Calculated properties

We ran r²SCAN+rVV10 on the reaction SiHCl3(g) + H* → SiHCl2* + HCl(g) (exchange with a surface group; the two bonds swap partners) at a surface Si atom that is rebonded to a step on H-terminated Si(001)-(2×1) stepped surface whose SB step edges are rebonded (4.73 nm² cell) and found that its interatomic distance of the newly created Si-Si bond in the reaction product is 2.33 Å.